Calculated properties

Within PBE+rVV10L, a nanosheet of GeSeSnTe (remark: doubtful: it includes the strain energy of another functional's geometry) is found to have an enthalpy of mixing from the two-dimensional end members SnGeSe₂ and SnGeTe₂ of the same structure type of 13.22 meV atom⁻¹.